Task: estimate the PBE result for Mg$_2$SnGeO$_6$ [R3].
Answer: average electron effective mass 0.32 m0

Q: What does optB88-vdW give for PbGe$_3$S$_2$Se$_2$ [Imm2]?
A: The average electron effective mass is 0.84 m0.